Simulation summary

1. gaseous Mo(EtCp)⁺, triplet, rearranged, cation of: (ethylcyclopentadienyl)molybdenum: ωB97M-V//ωB97X-D3(BJ) electronic energy of the quintet relative to the triplet 0.22 eV
2. short-circuited TaN(111)/Hf0.5Zr0.5O2(001)/TaN(111) capacitor with a polar Pca2_1 film and Ta-terminated electrodes, 8 cation planes thick, ordered alloy, rock-salt TaN strained to fit the film, abrupt single-domain model, polarization counted from cubic fluorite, polarized from bottom to top, with one O vacancy in the outermost layer at the bottom interface, one per 79 Å², neutral cell, planes counted from the interface that the polarization points away from: r2SCAN+rVV10 (remark: not checked against measurements; an electrode reconstructed) avg. cation Bader charge, cation plane no. 7 2.66 e, avg. cation Bader charge, cation plane no. 8 2.15 e
3. the aqueous cleavage of the Si-O bond of Si(OSiH3)3-OSiH3 (a cluster model of SiO2) by water, 3 further explicit waters, in pure water, associative path: ωB97M-V/SMD//B3LYP-D4 (remark: this method missed its lab check) ΔEel(separated reactants → reactant complex) -26.3 kJ mol⁻¹, electronic energy of the first saddle point (Si–O bond formation) measured from the separated reactants -4.6 kJ mol⁻¹, electronic energy of formation of the first intermediate (adduct) from the isolated reactants -10.0 kJ mol⁻¹, electronic energy of the second saddle point (H transfer) relative to the separated-reactant asymptote 19.2 kJ mol⁻¹, INT2 (adduct) electronic energy relative to infinitely separated reactants 12.9 kJ mol⁻¹, relative electronic energy of TS3 (Si–O scission with H transfer, separated reactants = 0) 15.3 kJ mol⁻¹
4. gas-phase reaction SiCl3(CH2CH2CH3) + Si(OH)(OSiH3)3 → SiCl2(OH)(CH2CH2CH3) + SiCl(OSiH3)3, second reactant: a molecular model of a lone silanol; surface modeled: silica: transition-state theory with Eckart tunneling on PW6B95-D3(BJ)//ωB97X-D3(BJ) (remark: not checked against measurements; part of the path wasn't followed, so the barrier may be higher; a lower saddle may exist) log₁₀[k∞(100 °C)/(cm³ molec⁻¹ s⁻¹)] -28.6, log₁₀[k∞(200 °C)/(cm³ molec⁻¹ s⁻¹)] -26.4, log₁₀[k∞(300 °C)/(cm³ molec⁻¹ s⁻¹)] -24.9, log₁₀[k∞(400 °C)/(cm³ molec⁻¹ s⁻¹)] -23.8
5. aqueous cleavage of the Si-O bond of Si(CH3)3-OSi(OH)3 (a cluster model of a silylated oxide or low-k film) by HF, 3 added explicit waters, c(etchant) = 1 mol/L, along the associative path: PBE0-D3(BJ)/SMD//B3LYP-D4 (remark: this method missed its lab check; in ωB97M-V/SMD it lies below a neighboring minimum, so is no barrier from that side) free energy of TS1 with respect to the isolated reactants at 25 °C (Si–F formation with 2 H transfers) 105.8 kJ mol⁻¹, ΔG‡ of TS2 (Si–O scission with 2 H transfers, 25 °C) measured from the separated reactants 106.6 kJ mol⁻¹
6. unsupported (010) nanosheet comprising 6 cationic layers of orthorhombic Pca21-HfO2, top and bottom surfaces each with 2 adsorbed H2O per 26 Å² cell, polar direction c: r2SCAN+rVV10 (remark: the same calculation in HSE06 missed its lab check; sensitive to the arrangement of H; the k-mesh can miss a band edge) ionization energy (IE) from the bulk VBM to the mean vacuum level of the two faces 7.26 eV
7. gaseous MoCpH(CO), name: carbonyl(cyclopentadienyl)hydridomolybdenum: ωB97X-D3(BJ) shortest center-to-ligand Mo-C distance 1.925 Å, largest Mo–C separation between centre and ligand 2.385 Å, Mo–H distance (center to ligand) 1.682 Å, C–Mo–Cp bond angle 122 °, ∠C–Mo–H 78 °, Cp(centroid)–Mo–H angle 103 °
8. YAl2 in Fd-3m, #227, yttrium monovacancy (V_{Y}): r2SCAN (remark: not checked against measurements) migration activation volume 4.2 Å^3, Vineyard prefactor 1.8 THz, absolute value of the saddle-point imaginary phonon frequency 1.7 THz